Simulation summary

a-Hf₂Si₂O₅N₂, reaction Si-N + H2 → Si-H + H-N of one molecule with one Si-N bond, at one 1.74 Å bond picked as typical, with the attacked Si bonded to 1 O and 3 N, and the leaving N to 2 Si and 1 Hf at angles of 91° and 138° to the bond by PBE0-D3(BJ) on r2SCAN+rVV10 geometries (remark: a learned potential made the glass) -> theoretical band gap Eg at Γ of the pristine host (no molecule present) 4.85 eV, theoretical Γ-point band gap of the supercell in the pre-reaction complex 4.90 eV
Al3Hf (I4/mmm), free-standing 1.17 nm thick (112) film, D022 structure, 5 atomic layers, 300 K, current along [1-10] by r2SCAN meta-GGA (remark: not checked against measurements) -> conductance per unit width in the ballistic limit 5.34 G₀/nm, Sharvin conductance per unit cross section GSh/A 0.353 ×10¹⁵ S/m², area-normalized ballistic conductance relative to bulk 0.757, fraction of bulk conductivity at the same constant scattering time 0.453
rutile TiO₂, Ti-site Ru (Ru_Ti), charge +2, spin 1, about C2 symmetry, nucleus: O with 1 Ru at 1.84 Å and 2 Ti at 2.12 to 2.13 Å, 1.84 Å from the atom with the most spin, mean of 2 alike by r2SCAN on HSE06 geometries -> e²qQ/h for ¹⁷O -2.69 MHz, N↑ − N↓ in the atom's Voronoi cell 0.064 electrons
monoclinic HfO₂, Hf-site La adjacent to Hf-site Si (La_Hf–Si_Hf), spin-1/2 center with charge 0 and roughly C1 symmetry by HSE06 hybrid DFT (remark: a lower, rearranged state exists) -> N↑ − N↓ summed over all Hf atoms -0.02 electrons, N↑ − N↓ summed over all La atoms 0.01 electrons, N↑ − N↓ summed over all O atoms 1.02 electrons, N↑ − N↓ summed over all Si atoms 0.00 electrons
tetragonal InAlP₂ (P4̄m2, tetragonal), In-site Hf (Hf_In) by r2SCAN with HSE06 band edges + a polaron self-interaction correction (remark: spin-orbit coupling matters here, and is left out; less sure for a partly filled d or f shell; this method missed its lab check) -> (0/+1) charge transition level above the VBM 1.67 eV, (0/+1) charge transition level below the CBM 0.60 eV
a-In–Ga–Zn–O with cation ratio In:Ga:Zn = 2:1:3, O atom (of a hydroxyl; neighbours Zn at 2.10 Å (which has 4 O), In at 2.24 Å (6 O), In at 2.30 Å (6 O); H at 0.984 Å; 0.98 Å from the defect) at interstitial H (charge +1; as a hydroxyl; nearest metals Zn at 2.4 Å, Zn at 2.4 Å, In at 2.5 Å, In at 2.6 Å and In at 2.7 Å) by LAK with a full core hole on r2SCAN geometries (remark: such values missed their lab check; a learned potential made the glass) -> O K-edge XAS onset shift vs. the same atom in the defect-free structure 2.01 eV, O K-edge absorption centroid shift relative to the same atom without the defect 0.91 eV
amorphous In-Zn oxide (In:Zn = 1:3), O atom (bonded to 2 In and 2 Zn; 3.24 Å from the defect) at an O vacancy holding two H (charge +2; as one H on metal and a hydroxyl; the missing O was bonded to 3 In and 1 Zn; nearest metals Zn at 1.7 Å, In at 2.0 Å, In at 2.6 Å, In at 3.0 Å and In at 3.6 Å) by r2SCAN meta-GGA (remark: not checked against measurements; a learned potential made the glass; without the cell's charged background, about 0.2 eV higher per unit of positive charge; with the core hole its sign may differ) -> initial-state O 1s binding energy relative to the average for oxygen in the defect-free film -0.10 eV, initial-state oxygen 1s core-electron binding energy minus that of the same atom without the defect 0.06 eV
monoclinic WO₃ (P2₁/c, monoclinic), W-site Re (Re_W) by HSE06 hybrid DFT (remark: not converged with the cell's size; a lower state may be missing; a charge may not be stable) -> FWHM at room temperature of the luminescence from hole capture by a centre of charge 0 0.63 eV
amorphous ZrSiO4 network, reaction Zr-O + NH3 → Zr-NH2 + H-O of one molecule with one Zr-O bond, at one 1.98 Å bond picked for a low transition state, with the attacked Zr bonded to 6 O, and the leaving O to 2 Zr at an angle of 103° to the bond by r2SCAN on r2SCAN+rVV10 geometries (remark: not checked against measurements; a learned potential made the glass; other bonds change too; the search is unsure in glasses with a metal) -> insertion energy of the intact molecule from the gas phase to a site beside the bond in the empty glass -0.95 eV
hydroxylated bixbyite In2O3(111), with 3.4 bridging OH per nm², band of the O-H stretch of hydrogen-bonded OH bonded to three In (one mode per cell) at the reacting site after the step O-H* + HfCl4 → O-HfCl3* + HCl, 1.8 nm² cell by rev-vdW-DF2 (remark: such values missed their lab check in r2SCAN+rVV10; noisy force constants; the product may have lower forms) -> harmonic frequency 3395 1/cm
boron interstitial in amorphous Zr₄₁Si₁₁N₄₈, geometry-optimized from the largest cavities, site average by r2SCAN meta-GGA (remark: a learned potential made the glass) -> B Bader charge at the local minimum 0.15 e, atoms-in-molecules (AIM) volume of B at its stable site 10.7 Å3, m_B at the local minimum 0 μB, dNN of B at its relaxed site 1.57 Å
reaction Mo(PhEt)* → Mo(cyclo[C(CHCH3)CHCHCHCHCH])* + H* on Mo(321), PhEt: ethylbenzene by harmonic transition-state theory on optB88-vdW//rev-vdW-DF2 (remark: the same calculation in rev-vdW-DF2 missed its lab check on barriers; an adsorbate's ring lies on the surface, and has nearly left its metal; the barrier may be too low, as DFT didn't follow the whole path) -> log10(kf/s⁻¹) at 200 °C 10.7, log10(kf/s⁻¹) at 300 °C 11.2, log10(kf/s⁻¹) at 400 °C 11.6
AlN, N-site C adjacent to Al-site Li (C_N–Li_Al), Q = 0, S = 1/2, point group ~Cs by PBEsol on HSE06 geometries (remark: this charge is never the stable one) -> N↑ − N↓ summed over all Al atoms 0.16 electrons, N↑ − N↓ summed over all C atoms 0.52 electrons, N↑ − N↓ summed over all Li atoms 0.00 electrons, N↑ − N↓ summed over all N atoms 0.32 electrons
combined attack of H₃PO₄(aq) and H₃O⁺(aq) that cleaves the Si–N bond in silicon nitride modeled as the cluster Si(NHSiH₃)₂(OH)-NHSiH₃, 3 additional explicit solvent waters, etchant standard state 1 mol/L, etchant pieces together from the start, second alternative route, associative by r2SCAN-D4/SMD//B3LYP-D4 (remark: this method missed its lab check; ωB97M-V's Si-N barriers are far below those from measured etch rates) -> largest free energy barrier at 25 °C measured from the reactants or any preceding minimum 55.3 kJ mol⁻¹
Si–O bond cleavage by HF in the low-k organosilicate cluster model Si(CH₃)(OH)₂-OSiH₃ in aqueous solution, 2 extra explicit H2O, [etchant] = 1 M, associative pathway by LC-ωPBE-D3(BJ)/SMD//B3LYP-D4 (remark: this method missed its lab check; the change with temperature is unreliable) -> lg(k/s⁻¹) per bond from Eyring theory at 80 °C and c(etchant) = 1 mol/L 0.4
monoclinic ZrO₂ (P2₁/c, monoclinic), O-site C adjacent to Zr-site Si (C_O–Si_Zr), charge +1, spin 1/2, on the O site with 4 Zr at a mean 2.21 Å, about C1 symmetry, nucleus: Zr with 7 O at 2.02 to 2.41 Å, 3.39 Å from the atom with the most spin by PBEsol on HSE06 geometries (remark: this charge is never the stable one; the isotropic part is numerically unsure by about 3 MHz; the isotropic part lacks core polarization) -> ⁹¹Zr Fermi contact term A_iso -6.92 MHz
low quartz (SiO₂), Si-site Al adjacent to an O vacancy (Al_Si–V_O), spin state with total moment 0 μB for defect charge +1 and 1 μB for defect charge 0, metastable form of the defect at charge 0 by DD-r2SCAN (remark: one charge is never the lowest (negative U); one vibration describes it poorly; such values missed their lab check) -> HR factor, q = +1, starting at the q = 0 geometry 60, effective phonon energy ħΩ in charge state +1, along the +1/0 configuration coordinate 27 meV, HR factor, q = 0, starting at the q = +1 geometry 49, effective phonon energy ħΩ in charge state 0, along the +1/0 configuration coordinate 37 meV, FWHM at 0 K of the luminescence from electron capture by a centre of charge +1 0.57 eV, FWHM at 0 K of the luminescence from hole capture by a centre of charge 0 0.68 eV
Co on the W site at the coincidence interface between tetragonal WSi₂(110) and Ti-terminated TiN(111), 1 solute per 0.71 nm², 4:9 surface unit cell match, twist angle 0.2°, TiN strain 1.2% and 0.4% by RPBE (remark: the same calculation in r2SCAN missed its lab check; an idealized interface, with no sites tried inside the TiN; the conductor would break within itself first) -> Rice-Wang strengthening energy per solute atom (positive = strengthening, negative = embrittling), solute remaining on the WSi₂ surface -0.56 eV
Y,H-codoped polar orthorhombic ZrO₂ (Pca2₁) with Y on 6.25% of cation sites and H on 3.12% of anion sites, zero stress, single Zr₃₀Y₂O₆₂H₂ SQS, single domain, axis 1 ∥ long axis, axis 3 ∥ P (fluorite reference) by HSE06 hybrid DFT (remark: not checked against measurements) -> stiffness matrix element C44 86 GPa, stiffness matrix element C55 76 GPa, stiffness matrix element C66 113 GPa
bare Rh(111), band of the skeletal bend at B bonded to two F and two Rh (mixed with the antisymmetric Rh-B stretch of B bonded to two F and two Rh; the lower in wavenumber of 2 such; one mode per cell) at the reacting site before the step F* + BF2* → BF3 (earlier: BF3 dissociates at its bond to F), 1.0 nm² cell by r2SCAN+rVV10 (remark: such values missed their lab check in r2SCAN+rVV10) -> harmonic frequency 320 1/cm
isolated Mo adatom on 2 ML of pseudomorphic Ru on Pt(111) by r2SCAN+rVV10 (remark: not checked against measurements; the program warned about an electronic state; the added element's arrangement is assumed) -> minimum activation energy for surface diffusion by hopping 0.657 eV
As-vacancy defect near the interface of pseudomorphically strained In₀.₅Al₀.₅As on In₀.₅Ga₀.₅As(001), in the In₀.₅Ga₀.₅As, 3.7 Å away from interface 1, site bonded to 2 gallium and 2 indium atoms by HSE06 hybrid DFT (remark: one site in one model; this method missed its lab check) -> one third of the trace of the 115In hyperfine tensor A, atom with the most spin, charge state +2 446.7 MHz
Si₃H₈* dissociation into SiH₃SiH₂SiH₂* and H* on Si-terminated TaSi₂(101̄2) with 15.7 preadsorbed F atoms per nm², surface cell area 1.53 nm² by harmonic transition-state theory on RPBE//rev-vdW-DF2 (remark: the surface itself rearranges; the layer rearranges into a lower form than its reference; an adsorbed state may be short-lived; it may split as it lands; the layer has a lower arrangement that the search missed; counts from the reactant's rearranged layer; the search may have missed a lower arrangement of the layer; may include a further rebuilding of the surface; the reactant is unbound in this method, so this means little) -> log10(kf/s⁻¹) at 200 °C 0.7, log10(kf/s⁻¹) at 300 °C 2.7, log10(kf/s⁻¹) at 400 °C 4.2
Ru_3/C54-TiSi₂(001) (bare), putative global minimum, including any reaction with the surface by RPBE (remark: the same calculation in r2SCAN+rVV10 missed its lab check; may include a change of the surface itself; it reacts with the surface, and a lower structure may well be missing; the thin slab distorts; the surface is metastable, as it has a lower form) -> energy gain per atom on clustering of isolated adatoms (positive if clustering is favorable) 0.25 eV, energy per atom relative to the bulk metal -1.18 eV, cohesive energy per atom of the adsorbed cluster, including its bonding to the surface, vs. free atoms (positive = bound) 7.16 eV